Simulation summary

W (100) contact to 1L α-In2Se3 (octahedral In down); r2SCAN+rVV10 with HSE06 band edges (remark: the sheet didn't stay whole; this method failed a lab check: a barrier's change between two contacts, against spectra); electron barrier 0.10 eV; hole barrier 1.438 eV
rock-salt PaAs (100)/trigonal SrMg2Sb2 (0001) contact; r2SCAN+rVV10 with HSE06 band edges (remark: this method failed a lab check: a barrier's change between two metals on one substrate); electron barrier 0.48 eV; hole barrier 0.82 eV
Be on β-Ga2O3 (100); r2SCAN with HSE06 band edges (remark: this method failed its lab check); electron barrier -0.21 eV; hole barrier 4.40 eV
NiGe on InAlAs2(110); r2SCAN with HSE06 band edges (remark: this method failed a lab check: a barrier's change between two contacts on one III–V crystal; this method failed a lab check: a barrier's change between two nitrides or other such compounds on Si or Ge); electron barrier 0.52 eV; hole barrier 0.84 eV
TiSi on GaN (0001); r2SCAN with HSE06 band edges (remark: this method failed its lab check); electron barrier 0.45 eV; hole barrier 2.70 eV
PtPb4 on 3C-SiC(001); r2SCAN with HSE06 band edges (remark: this method failed its lab check); electron barrier 0.49 eV; hole barrier 1.73 eV
PtSn2 on 4H-SiC (0001); r2SCAN with HSE06 band edges (remark: this method failed its lab check); electron barrier 1.46 eV; hole barrier 1.68 eV
P42/mnm RuO2(101) on Pmc21 InGaN2(110) [wurtzite (10-10)]; r2SCAN+rVV10 with HSE06 band edges (remark: this method failed a lab check: a barrier's change between two metals on one substrate); electron barrier 0.69 eV; hole barrier 0.91 eV
NiGe on GaSb(001); r2SCAN with HSE06 band edges (remark: this method failed a lab check: a barrier's change between two contacts on one III–V crystal; this method failed a lab check: a barrier's change between two nitrides or other such compounds on Si or Ge); electron barrier 0.31 eV; hole barrier 0.22 eV
ZrGe2 on 4H-SiC (0001); r2SCAN with HSE06 band edges (remark: this method failed its lab check); electron barrier 1.10 eV; hole barrier 2.04 eV
hexagonal Nb3Te4 (10-10)/tetragonal SrAu2O4 (112) contact; r2SCAN+rVV10 with HSE06 band edges (remark: this method failed a lab check: a barrier's change between two metals on one substrate); electron barrier 1.39 eV; hole barrier 1.74 eV
Si2Ta2O9 gate dielectric on Si3Ge; r2SCAN with hybrid band edges (remark: a learned potential made the glass; this method failed its lab check); electron barrier 1.018 eV; hole barrier 4.824 eV
Ba0.6Hf0.4O1.4 gate dielectric on 4H-SiC; r2SCAN with hybrid band edges (remark: a learned potential made the glass; this method failed a lab check: barrier for electrons); electron barrier 0.041 eV
MnPd3 on ZnO (0001); r2SCAN with HSE06 band edges (remark: this method failed its lab check); electron barrier 0.54 eV; hole barrier 1.96 eV
YF3 (111) (β-YF3 structure)–Cu (001) interface; r2SCAN+rVV10 with HSE06 band edges; electron barrier 3.95 eV
CaO (001) (rock salt structure)–Ta (110) interface; r2SCAN+rVV10 with HSE06 band edges; electron barrier 1.19 eV
tetragonal TiSb2 (110)/cubic Ba2MgWO6 (111) contact; r2SCAN+rVV10 with HSE06 band edges (remark: this method failed a lab check: a barrier's change between two metals on one substrate); electron barrier 1.34 eV; hole barrier 2.95 eV
La5Si3 on Si (001), with segregated Se; r2SCAN with HSE06 band edges (remark: this method failed its lab check); electron barrier 0.36 eV; hole barrier 0.76 eV
Pt3Sn on 6H-SiC(000-1); r2SCAN with HSE06 band edges (remark: this method failed its lab check); electron barrier 0.87 eV; hole barrier 2.04 eV
Ba(110) on CaF2(110) (fluorite structure); r2SCAN+rVV10 with HSE06 band edges; electron barrier 1.76 eV
CeO2 (110) (fluorite structure)–Bi (0001) interface; r2SCAN+rVV10 with HSE06 band edges; electron barrier 1.08 eV
ScNi2Ga on AlGaN2 (0001); r2SCAN with HSE06 band edges (remark: this method failed its lab check); electron barrier 1.57 eV; hole barrier 2.61 eV
ZrO2 (001) (baddeleyite structure)–AgMg (110) interface; r2SCAN+rVV10 with HSE06 band edges; electron barrier 0.87 eV
ScSb on β-Ga2O3 (001); r2SCAN with HSE06 band edges (remark: this method failed its lab check); electron barrier -0.08 eV; hole barrier 4.26 eV
orthorhombic VB (010)/C-type Gd2O3 (110) contact; r2SCAN+rVV10 with HSE06 band edges (remark: this method failed a lab check: a barrier's change between two metals on one substrate; 4f levels left out); electron barrier 1.11 eV; hole barrier 4.29 eV
NbGe2 on BAs (110); r2SCAN with HSE06 band edges (remark: this method failed a lab check: a barrier's change between two contacts on one III–V crystal; this method failed a lab check: a barrier's change between two nitrides or other such compounds on Si or Ge); electron barrier 1.12 eV; hole barrier 0.65 eV
orthorhombic PtSi (101)/tetragonal InGaSb2 (100) [zincblende (110)] contact; r2SCAN+rVV10 with HSE06 band edges (remark: this method failed a lab check: a barrier's change between two metals on one substrate); electron barrier -0.24 eV; hole barrier 0.35 eV
amorphous Si0.9Sc0.1O1.95 on GaN; r2SCAN with hybrid band edges (remark: a learned potential made the glass; this method failed a lab check: barrier for electrons); electron barrier 3.932 eV
monolayer MoSSe (Se side down) on NbN(100); r2SCAN+rVV10 with HSE06 band edges (remark: this method failed a lab check: a barrier's change between two contacts, against spectra); electron barrier 0.352 eV; hole barrier 1.595 eV
Rh2Sn on ZnO(0001); r2SCAN with HSE06 band edges (remark: this method failed its lab check); electron barrier -0.37 eV; hole barrier 2.87 eV
Sc0.8Ti0.2O1.6 gate dielectric on Si; r2SCAN with hybrid band edges (remark: a learned potential made the glass; this method failed its lab check); electron barrier 0.99 eV; hole barrier 3.43 eV
TiSi on Si (001), with segregated Al; r2SCAN with HSE06 band edges (remark: this method failed its lab check); electron barrier 0.54 eV; hole barrier 0.58 eV